Fe₃Ni₇PdPt [Pmmm] was studied in BLYP, where its net magnetic moment equals 1.17 μB per atom.

Co₂Fe₃MnNi₂ [Amm2] was studied in DFT (r2SCAN), where its net magnetic moment equals 2.01 μB per atom.

Within PBEsol+SOC, Mn2Fe3Al4 [P-3m1] (at 4 GPa) is found to have a net magnetic moment of 0.68 μB per atom.

Within DFT-LDA, NpAu2Ge2 [I4/mmm] (+0.75% uniaxial strain along [100]) (remark: not the ground state) is found to have a net magnetic moment of 0.81 μB per atom.

BiCo₅O₈ [R3̄m] was studied in PBE+U, where its net magnetic moment equals 0.14 μB per atom.

Within WC, Ba₂N₄PV [P4mm] is found to have a net magnetic moment of 0.10 μB per atom.

Within DFT (r2SCAN), O₉Pb₃RuTiZr [Amm2] (+1.2% biaxial strain in the (100) plane) is found to have a net magnetic moment of 0.13 μB per atom.

BaHfO₆SrV [F4̄3m] (spins alternating (001) planes) was studied in DFT (PBEsol), where its net magnetic moment equals 0.00 μB per atom.

Co₃SiU₂ [P6₃/mmc] was studied in PBEsol+SOC, where its net magnetic moment equals 0.04 μB per atom.

Cd3MnS3Se [Amm2] was studied in TASK, where its net magnetic moment equals 0.62 μB per atom.

Within SCAN+rVV10, C₄CuN₆ [P4₂/mnm] is found to have a net magnetic moment of 0.09 μB per atom.

FePd₆Sb [P4/mmm] was studied in DFT (r2SCAN), where its net magnetic moment equals 0.59 μB per atom.